DFT results

[HSE06-D3(BJ) on r2SCAN+rVV10 geometries] heterostructure of monolayer ZrS2 on polar monolayer CuInP2Se6, √3×√3 on 1×1, rotated 30°, polar layer strained to match, dipole switched from pointing away from ZrS2 to pointing toward it (remark: not checked against measurements; probably too large, from the D3 term): ΔE per unit area = -2.20 meV/Å²